Calculated properties

With GGA-PBEsol, we obtain for the (001) surface of diamond-cubic Ge (Fd-3m) (15.6 Å film, hydrogen-capped) a surface energy γ relative to the bulk crystal and gas-phase H2 of 0.605 J/m2.

With GGA-PBE, we obtain for the ordered Si0.5Ge0.5(10-10) surface (P63mc) (H-terminated 10.2 Å slab) (remark: doubtful: it includes the strain energy of another functional's geometry) a surface energy γ relative to the bulk crystal and gas-phase H2 of 0.209 J/m2.

Calculations on the Si(001) surface (H-terminated 16.3 Å slab) with GGA-PBE (remark: doubtful: it includes the strain energy of another functional's geometry) yield a surface energy γ relative to the bulk crystal and gas-phase H2 of 0.418 J/m2.

With r2SCAN+D3(BJ), we obtain for the (11-20) surface of 2H-SiC (P63mc) (9.3 Å film, hydrogen-capped) (remark: doubtful: it includes the strain energy of another functional's geometry) a surface energy γ relative to the bulk crystal and gas-phase H2 of 0.163 J/m2.